Sc2SnSe2S2 (Cm) was studied in LDA (VWN) (remark: doubtful: it includes the strain energy of another functional's geometry), where its ΔH_mix relative to Sc2SnSe4 (C2/m) and Sc2SnS4 (C2/m) equals 0.499 meV atom⁻¹.

Cs2NaRhCl6 (P-3m1) was studied in DFT-PBEsol, where its lowest optical phonon frequency at Γ (imaginary shown as negative) equals 46.16 cm^-1, its one-third of the trace of the high-frequency dielectric tensor equals 3.004, its long-wavelength index of refraction (isotropic average) equals 1.733 and its ne − no equals -0.069.

BaPt2Zn2 (I4/mmm) (under 2 GPa pressure) was studied in DFT (r2SCAN), where its relative volume change equals -2.095 %.

SnSi4C5 (P3m1) was studied in DFT-PBEsol, where its transverse wave speed cT in a polycrystalline solid equals 5.957 km/s and its elastic-constant Debye temperature TD equals 870.0 K.

AgCuTlInS4 (I-4) was studied in hybrid DFT (HSE06), where its computed minimum direct band gap equals 0.611 eV and its hole effective mass (harmonic mean over directions) equals 0.270 mₑ.

GeSnS2Te2 (P3m1) (on the lattice of TiSnS2Te2) was studied in DFT (LDA), where its density of states within about 0.2 eV of the Fermi energy equals 0.487 states/eV per atom.

SiSe2 (Fdd2) (on the lattice of GeSe2) was studied in DFT (r2SCAN), where its average distance from each atom to its closest neighbor equals 2.300 Å and its mean distance d_avg of the 4 nearest atoms from the Si site equals 2.306 Å.

Within EAM (force field), CuAl4 (R-3m) is found to have a cell volume per atom of 15.7 Å^3/atom.

TaNbCN (Imm2) (on the lattice of TaMoCN) was studied in DFT (r2SCAN), where its density of states within about 0.2 eV of the Fermi energy equals 0.552 states/eV per atom, its average band velocity magnitude at EF equals 3.316 10⁵ m/s, its free-carrier plasma energy averaged over all directions equals 4.371 eV and its directionally averaged resistivity–mean free path product equals 9.783 10⁻¹⁶ Ω m².

Within rSCAN, Ge3Si3C2 (Pmm2) (under 6 GPa pressure) is found to have a cell volume per atom of 15.2 Å^3/atom.

Within DFT (r2SCAN), Ga4B2As5Sb (P3m1) is found to have an enthalpy of formation of -0.14 eV atom⁻¹.

Within vdW-DF3-opt2, In2Al3P5 (I-4m2) is found to have an enthalpy of formation of -0.45 eV atom⁻¹.

Within DFT-PBEsol, P2O2S (P-3m1) is found to have a cell volume per atom of 14.1 Å^3/atom.

Within hybrid DFT (HSE06), NaLiZrF6 (P312) is found to have a computed minimum direct band gap of 9.382 eV, a VRH shear modulus G of 16.41 GPa, an isotropic Young's modulus in the Voigt–Reuss–Hill (VRH) scheme of 41.83 GPa, a C11 of 63.97 GPa, a C12 of 27.92 GPa and a C13 of 17.35 GPa.

Within MACE-MPA-0 (machine-learned potential), YRu2AlSi (I4mm) is found to have a VRH shear modulus G of 52.73 GPa, an isotropic Young's modulus in the Voigt–Reuss–Hill (VRH) scheme of 138.3 GPa, a C11 of 199.6 GPa, a C12 of 108.0 GPa, a C13 of 79.77 GPa and a C33 of 175.3 GPa.

L10 MnPd (P4/mmm) (under uniaxial strain of +3% in the [001] direction, other dimensions fixed) was studied in hybrid DFT (HSE06), where its density of states within about 0.4 eV of the Fermi energy equals 0.245 states/eV per atom, its largest normal-mode wavenumber at the simulation cell's Brillouin-zone center equals 201.3 cm^-1, its maximum local spin moment equals 4.550 μ_B, its strain-induced change in total energy equals 7.321 meV atom⁻¹ and its longitudinal stress in uniaxial tension (+) or compression (−) equals 4.848 GPa. In experiments on unstrained MnPd (CuAuI type, P4/mmm), the ordered moment is 4.4 μB (for Mn, 298 K, neutron diffraction).

Within DFT-PBEsol, BaSrHgP2 (Cmc21) is found to have a hole effective mass (harmonic mean over directions) of 0.258 mₑ, a VRH shear modulus G of 28.08 GPa, an isotropic Young's modulus in the Voigt–Reuss–Hill (VRH) scheme of 70.22 GPa, a ν_VRH of 0.250 and a polycrystalline longitudinal sound velocity of 3.776 km/s.

titanium monosulphide (P-6m2) was studied in HSEsol+SOC, where its density of states within about 0.2 eV of the Fermi energy equals 0.104 states/eV per atom.

Nb2W3Mo4 (P-3m1) (-0.5% biaxial strain in the (0001) plane) was studied in PET-MAD-S 1.6 (machine-learned potential), where its lowest optical phonon frequency at Γ (imaginary shown as negative) equals 101.0 cm^-1.

Within DFT (r2SCAN), Al2Ga2S5Se (C2) is found to have a hole effective mass (harmonic mean over directions) of 0.652 mₑ.

Fe2Co4NiPtB4 (Amm2) was studied in HISS, where its cell volume per atom equals 9.6 Å^3/atom.

CuIn2SbSe2 (I-4m2) was studied in DFT-PBEsol (remark: without LO-TO splitting), where its top zone-centre optical mode equals 199 cm^-1.

BaWF6 (P312) was studied in DFT-PBEsol, where its computed band gap equals 0.00 eV.

LaY4Ta2O12 (Cm) was studied in hybrid DFT (HSE06) (remark: doubtful: a missing or small moment may come from starting with too little spin, or none), where its computed band gap equals 0.00 eV.